First-principles data

* TaNi5 in Cmmm, (100) surface, 7.2 Å film: EAM (force field) surface energy σ 2.0 J/m2
* tetragonal Mg8La in #139, (110) surface, film thickness 6.8 Å: SevenNet-0 (machine-learned potential) surface energy σ 0.6 J/m2
* trigonal SrCa2O3 in #164, (10-10) surface, film thickness 12.0 Å: rigid-ion Morse (force field) surface energy σ 2.0 J/m2
* Y3PtAu2In3 in P-62m, (10-10) surface, 19.9 Å film: LDA (remark: doubtful: it includes the strain energy of another functional's geometry) surface energy σ 1.6 J/m2
* Co2AgSn4 in R-3m, (0001) surface, 9.0 Å film: PET-OMat-S (machine-learned potential) surface energy σ 0.8 J/m2
* tetragonal LaNiRhSn2 in #129, (100) surface, film thickness 4.4 Å: GGA-PBEsol surface energy σ 1.1 J/m2
* tetragonal AgHg2AlSe4 in #121, (100) surface, film thickness 12.0 Å: rMS-RPBEl (remark: doubtful: it includes the strain energy of another functional's geometry) surface energy σ 0.1 J/m2
* orthorhombic CdZnS2 in #31, (100) surface, film thickness 3.9 Å: r2SCAN+D3(BJ)+SOC (remark: doubtful: it includes the strain energy of another functional's geometry) surface energy σ 0.5 J/m2